DFT results

Calculations on B$_2$La (P6/mmm, hexagonal) (+1.5% isotropic strain within the (11$\bar{2}$0) plane) with PET-MAD-S 1.6 (machine-learned potential) yield a lowest optical phonon at the zone centre (negative if imaginary) of 229.0 cm⁻¹. Calculations on Au$_2$CdIrZn$_4$ (R$\bar{3}$m, rhombohedral) with MACE-MPA-0 (machine-learned potential) yield a lowest optical phonon at the zone centre (negative if imaginary) of 31.97 cm⁻¹. With DFT-PBEsol, we obtain for SrTl (Pm-3m) (+1.2% biaxial strain in the (001) plane) a lowest optical phonon at the zone centre (negative if imaginary) of 88.64 cm⁻¹. With DFT-PBE, we obtain for AuZnAl (F-43m) a lowest optical phonon at the zone centre (negative if imaginary) of 149.4 cm⁻¹. With PET-OMat-S (machine-learned potential), we obtain for Ga$_2$La (P6/mmm, hexagonal) (+0.75% isotropic strain within the (0001) plane) a lowest optical phonon at the zone centre (negative if imaginary) of 44.18 cm⁻¹. With DFT-PBEsol, we obtain for hcp Os (uniaxial strain ∥ [11$\bar{2}$0]: +1%) a lowest optical phonon at the zone centre (negative if imaginary) of 166.4 cm⁻¹. Calculations on BiLiO$_3$ (R$\bar{3}$c, rhombohedral) with MACE-MPA-0 (machine-learned potential) yield a lowest optical phonon at the zone centre (negative if imaginary) of -132.3 cm⁻¹. Calculations on TiSi2-type Al$_2$Ru with AM05 yield a lowest optical phonon at the zone centre (negative if imaginary) of 134.7 cm⁻¹.